At the HISS level, the (110) surface of Rh4PtAl5 (P4/mmm) (6.2 Å film) shows an E_vac − E_F of 4.83 eV.

According to rVV10, a sheet of HfVSe4 (P21/m) (2 layers) has an E_vac − E_F of 5.59 eV.

According to r²SCAN, a (0001) film of TiGe2 (about 11 Å thick, with Ta for the outermost Ti) has an E_vac − E_F of 4.27 eV.

According to WC, a (110)-oriented TiWB₂ surface (Amm2) (6.6 Å slab) has an E_vac − E_F of 4.30 eV.

According to r²SCAN, a thin (010)-oriented layer of Zr₂O (around 8 angstroms thick, outermost zirconium swapped out for tin) has an E_vac − E_F of 4.22 eV.

At the AM05 level, a (110)-oriented Ti₃Au₅ surface (P4/mmm) (12.0 Å slab) (remark: doubtful) shows an E_vac − E_F of 4.39 eV.

At the r2SCAN+SOC level, a (001)-oriented ZrTa₅Ru₆ surface (P2/m) (13.6 Å slab) shows an E_vac − E_F of 4.66 eV.

According to HSE06, a (101̄0)-oriented TaMo₅ surface (P3̄m1) (11.6 Å slab) has an E_vac − E_F of 3.96 eV.

At the r²SCAN level, a (001)-oriented Y₂PtSi surface (P2₁/m) (14.6 Å slab) shows an E_vac − E_F of 2.31 eV.

According to HSE06, a (112̄0)-oriented Sc₂Zr₃Zn₂ surface (R3m) (9.5 Å slab) has an E_vac − E_F of 3.70 eV.

According to mBEEF, a (001)-oriented Pd₄P surface (I4₁/a) (5.6 Å slab) has an E_vac − E_F of 4.66 eV.

According to GGA-PBEsol, a (010)-oriented Hf₃PTe₃ surface (P2₁/m) (7.6 Å slab) has an E_vac − E_F of 4.15 eV.

At the HSE06 level, a (001)-oriented Ag₄Al₇ surface (C2/m) (6.6 Å slab) shows an E_vac − E_F of 4.11 eV.

At the HSE06 level, a (110)-oriented YbAu₂ surface (I4/mmm) (10.3 Å slab) shows an E_vac − E_F of 3.35 eV.

According to r2SCAN+SOC, a (101̄0)-oriented Zr₃IrRh₂Zn₃ surface (P6̄2m) (18.8 Å slab) has an E_vac − E_F of 3.88 eV.

At the MS0 level, the (11-20) surface of BaAgSi (P63/mmc) (8.7 Å film) shows an E_vac − E_F of 3.06 eV.

According to LDA, a 2D sheet of TaPtSe₃Te (Cm) (4 monolayers) (remark: doubtful) has an E_vac − E_F of 4.59 eV.

According to GGA-PBEsol, a (0001)-oriented Ir surface (P6₃/mmc) (4.4 Å slab) has an E_vac − E_F of 5.54 eV. As measured, Ir (Fm-3m) has a work function of 5.3 eV (polycrystal, Richardson value with fitted prefactor, thermionic emission).

At the LDA level, a (001)-oriented Cr₂As surface (P4/nmm) (12.4 Å slab) shows an E_vac − E_F of 4.25 eV.

According to OFR2, the (11-20) surface of Cu4Al3 (R3m) (5.4 Å film) has an E_vac − E_F of 4.26 eV.

At the GGA-PBEsol level, a (110)-oriented MgGa₂ surface (I4/mmm) (8.6 Å slab) shows an E_vac − E_F of 3.86 eV.

According to AM05, a (100)-oriented NbSn₂ surface (I4/mmm) (3.6 Å slab) has an E_vac − E_F of 4.04 eV.

According to HSE06, a (010)-oriented Fe₅As surface (Cmmm) (11.8 Å slab) (remark: doubtful) has an E_vac − E_F of 4.66 eV.

According to r2SCAN+D3(BJ)-ATM+SOC, substitutional Cl on the Se site (site 1 of 3) in a sheet of In₆TeS₂Se₃ (dopant: Cl, 16.7%) (remark: doubtful) has an E_vac − E_F of 3.88 eV.